Calculated properties

vdW-DF3-opt2 gives C3H3ClN2O3 [P21/m] a calculated band gap of 3.24 eV.
v2-sregTM gives Ba3CoV2O9 [P-3m1] a calculated band gap of 0.00 eV.
HSE12s predicts that YbNiIn2 [Cmcm] (-3% [010] uniaxial strain, lateral dimensions fixed) has a calculated band gap of 0.00 eV.
TASK gives GaBiV2O8 [P-1] a calculated band gap of 2.46 eV.
HSE06 predicts that Ga3Al2P4Sb [R3m] (-1.5% biaxial strain in the (11-20) plane) has a calculated band gap of 0.44 eV.
LDA predicts that P2-sodium cobalt oxide ([1-100]–[0001] shear strain: +4.5%) has a calculated band gap of 0.72 eV.
HSE06+D3 predicts that C2F6Se [P21/m] (at 1.5 GPa) has a calculated band gap of 4.38 eV.
HSE06 gives Al3Ga3N5As [P3m1] a calculated band gap of 0.00 eV.
PBEsol gives ordered W0.75Mo0.25Mn2 [P3m1] a calculated band gap of 0.00 eV.
r2SCAN-L gives MgNi2TaO6 [R3] a calculated band gap of 0.00 eV.
optB86b-vdW predicts that CdGeCl6 [R-3] (with the lattice vectors of CdSnCl6) has a calculated band gap of 1.42 eV.
rVV10 gives MnTaSe3 [P21/m] (at 1 GPa) a calculated band gap of 0.00 eV.
PBEsol gives Ba2GeF8 [C2/m] a calculated band gap of 5.09 eV.
PBEsol+SOC predicts that L12 FePd3 (-2.4% [110] uniaxial strain, lateral dimensions fixed) has a calculated band gap of 0.00 eV. Measurements on unstrained FePd3 (Pm-3m) find a band gap of 0 eV (a metal, no gap).
PBEsol+DMFT gives ScMnSe3 [Pnma] a calculated band gap of 0.00 eV.
HSE06 predicts that Lu2RuIr [Fm-3m] has a calculated band gap of 0.00 eV.
GW (G₀W₀@r2SCAN) predicts that Be2Cd3SSe4 [I-4m2] has a calculated band gap of 2.18 eV.
LDA gives ε-Cu3Sn [Pmmn] (+4.5% shear strain between [010] and [100]) a calculated band gap of 0.00 eV. In experiments on unstrained Cu3Sn (phase not stated), the band gap is 0 eV (a metal, no gap).
B3LYP predicts that CsTiSe2 [C2/c] ((100) biaxial strain, ε = -3%) has a calculated band gap of 2.02 eV.
r2SCAN gives Ag2CdGeSe3Te [Cm] (under uniaxial strain of +1% in the [100] direction) (remark: doubtful: the gap is so narrow that the bands may be crossed or inverted) a calculated band gap of 0.12 eV.
PBEsol+DMFT gives RuPd3Ge2Si2 [P4mm] ((001) biaxial strain, ε = -0.75%) a calculated band gap of 0.00 eV.
r2SCAN+SOC predicts that Mn3Ge [P63/mmc] has a calculated band gap of 0.00 eV. Measurements on Mn3Ge (phase not stated) find a band gap of 0 eV (a metal, no gap).
HISS predicts that RuN3O3Br [P63mc] (on the lattice of FeN3O3Br) has a calculated band gap of 2.46 eV.
HSE06 predicts that TiNb2Ru4Al [R-3m] ((0001) biaxial strain, ε = -1%) has a calculated band gap of 0.00 eV.